Task: estimate the r2SCAN with semicore states result for an O atom (bonded to 2 In and 1 Ga at 1.87 to 2.19 Å) in a-InGaZnO4 (cooling rate 3 K/ps) (defect-free, quenched sample 5) (remark: such values missed their lab check; a learned potential made the glass).
Answer: electric quadrupole coupling constant C_Q of the O-17 nucleus 5.69 MHz